DFT results

According to Hartree-Fock, CdZnSSe in P6₃mc, no. 186 (on the lattice of MgZnSSe) has an onset of strong absorption (10 per μm) of 9.077 eV, a reflectance at 589 nm of 8.796 %, a refractive index at 589 nm of 1.843, an extinction coefficient at 589 nm of 0.000, a refractive index at 193 nm of 2.009 and an extinction coefficient at 193 nm of 0.000.
At the HSE06 level, SnGe₃Se₃Te in Amm2, no. 38 (+2% biaxial strain in the (100) plane) shows an onset of strong absorption (10 per μm) of 1.212 eV, a reflectance at 589 nm of 61.79 %, a refractive index at 589 nm of 5.378, an extinction coefficient at 589 nm of 3.952, a refractive index at 193 nm of 1.282 and an extinction coefficient at 193 nm of 1.958.
According to r²SCAN, LiBi₂NbO₆ in R3, no. 146 (R3 order with 71% unlike pairs) (remark: doubtful: a label or description may not fit the structure that was computed) has an onset of strong absorption (10 per μm) of 3.517 eV, a reflectance at 589 nm of 19.18 %, a refractive index at 589 nm of 2.558, an extinction coefficient at 589 nm of 0.000, a refractive index at 193 nm of 2.377 and an extinction coefficient at 193 nm of 1.598.
According to r²SCAN, Kr (krypton) in Fm3̄m, no. 225 (at 4 GPa) has an onset of strong absorption (10 per μm) of 9.162 eV, a reflectance at 589 nm of 5.074 %, a refractive index at 589 nm of 1.581, an extinction coefficient at 589 nm of 0.000, a refractive index at 193 nm of 1.715 and an extinction coefficient at 193 nm of 0.000. In the lab, Kr (solid, Fm-3m) at ambient pressure shows a refractive index of 1.367 (at 589 nm, 67 K).
At the evGW@r2SCAN level, HfO2 in Pa-3 (on the lattice of PtO2) shows an onset of strong absorption (10 per μm) of 7.529 eV, a reflectance at 589 nm of 12.12 %, a refractive index at 589 nm of 2.068, an extinction coefficient at 589 nm of 0.000, a refractive index at 193 nm of 2.458 and an extinction coefficient at 193 nm of 0.000. Experimentally, unstrained HfO2 (phase not stated) has a refractive index of 2.122 (at 589 nm).
According to r²SCAN, BaAgAsO₄ in P4̄2c, no. 112 (on the lattice of BaAgPO4) has an onset of strong absorption (10 per μm) of 5.202 eV, a reflectance at 589 nm of 8.217 %, a refractive index at 589 nm of 1.804, an extinction coefficient at 589 nm of 0.000, a refractive index at 193 nm of 2.088 and an extinction coefficient at 193 nm of 0.445.
According to HSE06, Cd₅HgSSe₅ in P3m1, no. 156 has an onset of strong absorption (10 per μm) of 2.786 eV, a reflectance at 589 nm of 20.33 %, a refractive index at 589 nm of 2.617, an extinction coefficient at 589 nm of 0.237, a refractive index at 193 nm of 2.027 and an extinction coefficient at 193 nm of 0.972.
At the r²SCAN level, Ag₂HgSnS₂Se₂ in C2, no. 5 shows an onset of strong absorption (10 per μm) of 1.569 eV, a reflectance at 589 nm of 26.05 %, a refractive index at 589 nm of 2.807, an extinction coefficient at 589 nm of 0.831, a refractive index at 193 nm of 2.106 and an extinction coefficient at 193 nm of 1.614.
At the PBEsol level, MgZn₅S₆ in C222, no. 21 (-2% uniaxial strain along [001]) shows an onset of strong absorption (10 per μm) of 3.701 eV, a reflectance at 589 nm of 20.93 %, a refractive index at 589 nm of 2.686, an extinction coefficient at 589 nm of 0.003, a refractive index at 193 nm of 2.285 and an extinction coefficient at 193 nm of 2.159.
At the PBEsol level, Ga₂Al₂NAs₃ in P4̄m2, no. 115 (+1.5% biaxial strain in the (001) plane) shows an onset of strong absorption (10 per μm) of 1.448 eV, a reflectance at 589 nm of 31.80 %, a refractive index at 589 nm of 3.406, an extinction coefficient at 589 nm of 0.750, a refractive index at 193 nm of 1.297 and an extinction coefficient at 193 nm of 2.599.
According to rSCAN, BiAlO₃ in R3m, no. 160 has an onset of strong absorption (10 per μm) of 3.908 eV, a reflectance at 589 nm of 17.23 %, a refractive index at 589 nm of 2.419, an extinction coefficient at 589 nm of 0.000, a refractive index at 193 nm of 2.507 and an extinction coefficient at 193 nm of 1.653.
At the DD-r2SCANH level, Rb₂TeO₂F₄ in I4/m, no. 87 (-2.25% uniaxial strain along [100], other dimensions held) shows an onset of strong absorption (10 per μm) of 9.600 eV, a reflectance at 589 nm of 2.925 %, a refractive index at 589 nm of 1.413, an extinction coefficient at 589 nm of 0.000, a refractive index at 193 nm of 1.470 and an extinction coefficient at 193 nm of 0.000.
At the mTASK level, Mg₂ZrTiO₆ in R3, no. 146 (+3% biaxial strain in the (11-20) plane) shows an onset of strong absorption (10 per μm) of 4.904 eV, a reflectance at 589 nm of 10.85 %, a refractive index at 589 nm of 1.982, an extinction coefficient at 589 nm of 0.000, a refractive index at 193 nm of 2.337 and an extinction coefficient at 193 nm of 0.804.
According to r²SCAN, BaSrLaBiO6 in Cm (on the lattice of BaSrLaTaO6) has an onset of strong absorption (10 per μm) of 3.519 eV, a reflectance at 589 nm of 13.71 %, a refractive index at 589 nm of 2.176, an extinction coefficient at 589 nm of 0.000, a refractive index at 193 nm of 2.961 and an extinction coefficient at 193 nm of 0.503.
According to LAK, MgGeP2 in I-42d has an onset of strong absorption (10 per μm) of 2.761 eV, a reflectance at 589 nm of 27.04 %, a refractive index at 589 nm of 3.167, an extinction coefficient at 589 nm of 0.000, a refractive index at 193 nm of 1.839 and an extinction coefficient at 193 nm of 2.440.
At the LDA level, Rb2LiAlH6 in Fm-3m shows an onset of strong absorption (10 per μm) of 4.613 eV, a reflectance at 589 nm of 12.94 %, a refractive index at 589 nm of 2.124, an extinction coefficient at 589 nm of 0.000, a refractive index at 193 nm of 1.374 and an extinction coefficient at 193 nm of 1.985.